r²SCAN gives a Ti substitutional on Si paired with a H interstitial defect in 4H-silicon carbide (4H polytype, charge -1, Cs symmetry, atom: the defect's H, with 1 Ti and 3 Si as neighbours) a largest wavenumber from the one-atom partial Hessian (rest of the lattice frozen) of 1704 cm^-1, an Einstein-oscillator wavenumber ν̃_E for one atom vibrating along its second-stiffest axis in an otherwise rigid lattice of 1274 cm^-1 and an Einstein wavenumber along the softest principal axis (all other atoms fixed) of 1217 cm^-1.
r²SCAN gives N on O's site next to N on O's site in α-Al2O3 in R-3c (charge +2, C1 symmetry, atom: the other of the defect's two N, with 1 N and 3 Al as neighbours) a largest wavenumber from the one-atom partial Hessian (rest of the lattice frozen) of 976 cm^-1, an Einstein-oscillator wavenumber ν̃_E for one atom vibrating along its second-stiffest axis in an otherwise rigid lattice of 560 cm^-1 and an Einstein wavenumber along the softest principal axis (all other atoms fixed) of 464 cm^-1.
r²SCAN gives a N antisite on the O site paired with a N antisite on the O site in sinoite (disilicon dinitride oxide) (charge +2, C1 but nearly Cs symmetry, atom: one of the defect's two N, with 1 N and 2 Si as neighbours) a largest wavenumber from the one-atom partial Hessian (rest of the lattice frozen) of 1027 cm^-1, an Einstein-oscillator wavenumber ν̃_E for one atom vibrating along its second-stiffest axis in an otherwise rigid lattice of 697 cm^-1 and an Einstein wavenumber along the softest principal axis (all other atoms fixed) of 476 cm^-1.
r²SCAN gives Al on Si's site next to C on Si's site in beta-Si3N4 in P63/m (charge -1, Cs symmetry, atom: the defect's C, with 4 N as neighbours) a largest wavenumber from the one-atom partial Hessian (rest of the lattice frozen) of 824 cm^-1, an Einstein-oscillator wavenumber ν̃_E for one atom vibrating along its second-stiffest axis in an otherwise rigid lattice of 751 cm^-1 and an Einstein wavenumber along the softest principal axis (all other atoms fixed) of 709 cm^-1.